First-principles data

CuMgO2 (P4/mmm), on the lattice of CuMnO2 by GGA-PBE → mean distance to the nearest neighbour 2.055 Å, mean distance from the Mg site to its 4 nearest neighbours 2.055 Å
CuAlTi2O6 (R3), -3% uniaxial strain along [1-100], other dimensions held by GGA-PBE → mean distance to the nearest neighbour 1.890 Å, shortest distance from Al to its first shell of neighbours 1.885 Å, longest distance from Al to its first shell of neighbours 1.977 Å
ordered Sc0.5Ga0.5N (R-3m), constrained to the ScInN2 lattice by LDA → mean distance to the nearest neighbour 2.253 Å, mean distance from the Ga site to its 6 nearest neighbours 2.243 Å
defect chalcopyrite Al2CdTe4 (I-4), (001)-plane biaxial strain: +3%, cell clamped out of plane by LDA → mean distance to the nearest neighbour 2.659 Å, shortest distance from Al to its first shell of neighbours 2.633 Å, longest distance from Al to its first shell of neighbours 2.636 Å
TaS2, sheet, on the lattice of TaSe2 by GGA-PBE → mean distance to the nearest neighbour 2.505 Å, height between the outermost atoms 2.953 Å, mean distance from the S site to its 3 nearest neighbours 2.505 Å
Cu3Co2 (R-3m), (0001)-plane biaxial strain: +1%, cell clamped out of plane by GGA-PBE → mean distance to the nearest neighbour 2.536 Å, shortest distance from Cu to its first shell of neighbours 2.536 Å, longest distance from Cu to its first shell of neighbours 2.592 Å
ordered Mg0.5Hg0.25Zn0.25O (P4mm), +2.4% [110]/[001] shear strain by GGA-PBE → mean distance to the nearest neighbour 2.069 Å, shortest distance from Mg to its first shell of neighbours 2.009 Å, longest distance from Mg to its first shell of neighbours 2.147 Å
LuYO3 (R32), (11-20)-plane biaxial strain: +2%, cell clamped out of plane by GGA-PBE → mean distance to the nearest neighbour 2.247 Å, shortest distance from O to its first shell of neighbours 2.234 Å, longest distance from O to its first shell of neighbours 2.408 Å
ScTi2V (Pmm2), on the lattice of ScHf2V by GGA-PBE → mean distance to the nearest neighbour 2.931 Å, mean distance from the Ti site to its 12 nearest neighbours 3.088 Å
Ti2Sn2TeS3Se4, sheet, on the lattice of Hf2Sn2TeS3Se4 by GGA-PBE → mean distance to the nearest neighbour 2.532 Å, height between the outermost atoms 3.290 Å, mean distance from the Ti site to its 6 nearest neighbours 2.590 Å
ordered GeS0.5Se0.5 (P2_1/m), ε = -2.4% along [100], all other strain components zero by rev-vdW-DF2 → mean distance to the nearest neighbour 2.493 Å, shortest distance from S to its first shell of neighbours 2.448 Å, longest distance from S to its first shell of neighbours 2.491 Å
LaTaO4 (P-4m2), on the lattice of YTaO4 by GGA-PBE → mean distance to the nearest neighbour 2.151 Å, mean distance from the La site to its 4 nearest neighbours 2.285 Å
Ni5Ca (P6/mmm), constrained to the CaZn5 lattice by GGA-PBE → mean distance to the nearest neighbour 2.711 Å, mean distance from the Ni site to its first shell of neighbours 2.654 Å
NbHfO4 (P-4m2), ε = +2% along [001], all other strain components zero by GGA-PBEsol → mean distance to the nearest neighbour 2.041 Å, shortest distance from Hf to its first shell of neighbours 2.052 Å, longest distance from Hf to its first shell of neighbours 2.052 Å
ordered Zr0.5Ti0.5Si (Pmn2_1), ε = -4.5% along [010], all other strain components zero by r²SCAN → mean distance to the nearest neighbour 2.509 Å, shortest distance from Ti to its first shell of neighbours 2.538 Å, longest distance from Ti to its first shell of neighbours 2.739 Å
InSc3YN5 (R3m), (0001)-plane biaxial strain: +3.6%, cell clamped out of plane by GGA-PBEsol → mean distance to the nearest neighbour 2.329 Å, shortest distance from N to its first shell of neighbours 2.285 Å, longest distance from N to its first shell of neighbours 2.403 Å